Computed values

Li2Au (I4/mcm) by r²SCAN → ΔE$_f$ -0.43 eV per atom